DFT results

| formula | system | method | remark | electron barrier (interface that the polarization points away from) [eV] | electron barrier (interface that the polarization points toward) [eV] | hole barrier (interface that the polarization points away from) [eV] | hole barrier (interface that the polarization points toward) [eV] |
|---|---|---|---|---|---|---|---|
| shorted metal-ferroelectric-metal structure of Pca2_1 Hf0.5Zr0.5O2(001) with Mo(110) as top and bottom electrodes | 8 cation planes thick, ordered alloy, bcc Mo strained to fit the film, abrupt single-domain model, polarization counted from cubic fluorite, with 1/2 O removed for each outermost cation at its top interface, polarized toward the top interface | LDA on r2SCAN+rVV10 geometries | the same calculation in HSE06 missed its lab check | 1.29 | 0.75 | 2.70 | 3.24 |